First-principles data

Q: What does transition-state theory on HSE06-D3(BJ)//r2SCAN+rVV10 give for the reaction [C4H7O2]* + MoCl5 → Cl* + [C4H7O2]MoCl4 at a full inhibitor layer of butanoic acid (bound by nPrCOOH + OH* → C4H7O2* + H2O; 3.4 per nm²) on a-SiO2 slab with 4.1 surface OH per nm² (1.45 nm² periodic slab, gas held at 10 Pa) (remark: not checked against measurements; an unconfirmed saddle; one patch of a glass that a learned potential made; the slab has a lower form; with estimated vibrations)?
A: The Arrhenius activation energy for reaction from the adsorbed state (400 °C) is 2.11 eV, the log10(k/s⁻¹) from the adsorbed state at 400 °C is -2.6, the log10 of the back-reaction rate constant in s⁻¹ at 400 °C is 0.1 and the log10 of the reaction probability per impingement at T = 400 °C is -10.7.